{"compound": "Ni3Zr", "space_group": "P63/mmc, no. 194", "method": "r²SCAN", "D_calc [g cm⁻³]": 8.66, "decomposition energy (negative if stable) [meV/atom]": 16, "crystal binding energy relative to isolated atoms [eV per atom]": 5.34, "DOS at EF [per eV per atom]": 0.31}
{"compound": "LBO (LiB3O5)", "space_group": "Pna21", "method": "r²SCAN", "D_calc [g cm⁻³]": 2.48, "decomposition energy (negative if stable) [meV/atom]": -2, "crystal binding energy relative to isolated atoms [eV per atom]": 6.40, "measured": "density 2.47 g/cm³ (single crystal)"}
{"compound": "Cu2SnTe3", "space_group": "Imm2, no. 44", "method": "r²SCAN", "D_calc [g cm⁻³]": 6.06, "decomposition energy (negative if stable) [meV/atom]": 14, "crystal binding energy relative to isolated atoms [eV per atom]": 3.15, "DOS at EF [per eV per atom]": 0.07, "measured": "Cu2SnTe3 (tetragonal): density 6.21 g/cm³"}
{"compound": "BrLu2O4Sc", "space_group": "Cmcm, no. 63", "method": "PBE", "D_calc [g cm⁻³]": 7.11, "decomposition energy (negative if stable) [meV/atom]": 22, "crystal binding energy relative to isolated atoms [eV per atom]": 6.55}